formula & space group & system & functional & result \\
\hline
Ga$_2$B$_2$As$_3$Sb & Cm & - & r²SCAN & crystal density 5.513 g/cm^3; mean nearest-neighbour distance 2.209 Å; lattice constant a 12.52 Å; unit-cell parameter b 3.738 Å; c-axis lattice parameter 6.629 Å; conventional unit-cell parameter β 99.64 ° \\
InGeSb & P6$_3$mc & - & r²SCAN & average volume per atom 27 Å³/atom \\
CsRbSn$_2$O$_3$ & R-3m & -2.4% (10-10) biaxial strain & HISS & theoretical bandgap energy 1.9 eV \\
Al$_2$WO$_6$ & P-31m & -3.6% (0001) biaxial strain & r²SCAN+D3(BJ)-ATM & theoretical bandgap energy 3.1 eV \\